According to DFT (PBEsol), a 3-atom Pt cluster on Ti(0001) (lowest flat-lying form) (remark: includes a change of the slab's own moment; the program warned about an electronic state; the slab's magnetism may be an artefact) has a closest Pt···Pt contact within the cluster of 2.84 Å, a minimum distance to surface Ti atoms of 2.40 Å, a cluster net spin magnetic moment from Hirshfeld analysis of 0.0 μB and a cluster/support interaction energy with the isolated cluster kept at its adsorbed geometry (positive for attraction) of 18.46 eV.

At the r2SCAN meta-GGA level, tetragonal Hf₀.₅Zr₀.₅O₂ (P42/nmc) whose cation sites are 3.12% La and 3.12% Ga and whose O sites are 1.56% vacant for charge compensation (zero pressure, one Hf₁₅Zr₁₅LaGaO₆₃ SQS) (remark: the same calculation in r2SCAN+rVV10 missed its lab check; the tetragonal cell is distorted, and is tetragonal only on average; the cell is held, and may deform if free; linear only in small fields) shows an average low-frequency dielectric constant at constant strain of 47.2, a lowest principal static dielectric constant at constant strain of 19.8, a middle eigenvalue of the static dielectric tensor at fixed strain of 46.3 and a maximum principal value of the clamped static dielectric tensor (constant strain) of 75.4.

At the RPBE//rev-vdW-DF2 level, *CH₃N(CH₃)CH₂CHN(CH₃)CH₃ → *CH₃N(CH₃)CH₂CN(CH₃)CH₃ + *H over Co(0001) shows an ETS − EIS, with the adsorbed reactant as initial state of 0.57 eV.

According to rev-vdW-DF2, a single rhodium adatom on the clean tantalum-terminated (0001) surface of θ-TaN has a shortest adatom–Ta bond length at the saddle point of the hop with the lowest activation energy of 2.46 Å, a height above the topmost atom of the clean surface at the saddle point of the lowest-barrier hop of 1.90 Å, a net Bader charge at the saddle point of the lowest-energy hopping path of -0.87 e and a Hirshfeld spin moment (absolute value) of the diffusing adatom at the top of the lowest hopping barrier of 0.00 μB.

At the harmonic transition-state theory on r²SCAN+rVV10//rev-vdW-DF2 level, the reaction Mo((CH3)3CN)2(CH3)Cl* → Mo((CH3)3CN)2Cl* + CH3* on Mo(110) (remark: the same calculation in rev-vdW-DF2 missed its lab check on barriers; further bonds break past the saddle) shows a log10(k_rev/s⁻¹) at 300 °C, per site at unit coverages of 8.6.

At the HSE06 hybrid DFT level, vanadium on Mo's site beside an adatom of H in free-standing monolayer 2H-MoSe2 (remark: the same atoms are lower as another defect; such sites, shapes and spins missed their lab check) shows a total spin magnetisation (q = 0) of 0.0 μB, a d_min(V–H) in charge state 0 of 1.76 Å, a net atomic charge of V from Bader analysis, charge state 0 of 1.28 e, a d_min(H–Se) in charge state 0 of 1.66 Å, a net atomic charge of H from Bader analysis, charge state 0 of -0.07 e and a total spin magnetisation (q = -1) of 1 μB.

At the rev-vdW-DF2 level, the reaction CO2* → CO* + O* on Al-terminated RuAl(100) precovered with 16.7 O per nm² (surface cell area 1.07 nm²) (remark: the layer has a lower arrangement that the search missed; the surface itself rearranges; the layer rearranges into a lower form than its reference; a reactant or product has no intact minimum) shows a d(O–C) at the transition state for the bond being cleaved of 1.55 Å, a modulus of the imaginary harmonic frequency of the transition structure on a rigid slab of 171 cm-1 and a total net Bader charge of the adsorbed species in the TS geometry of -1.60 e.

At the LAK on r²SCAN geometries level, a Zn atom (bonded to 4 O; 3.44 Å from the defect) at an O vacancy holding one H (charge -1; as H on metal; the missing O was bonded to 1 In, 1 Ga and 2 Zn; nearest metals Zn at 2.0 Å, In at 2.1 Å, Zn at 2.3 Å, Ga at 2.4 Å and Zn at 2.9 Å) in amorphous In-Ga-Zn oxide (In:Ga:Zn = 5:1:6) (remark: such values missed their lab check; a learned potential made the glass; it may ionize in a larger cell; metals trap two of the electrons, and in HSE06 such forms are almost never as stable as charge +1; the sign means little, as η is near 1) shows a ⁶⁷Zn NQCC (C_Q) of 25.4 MHz.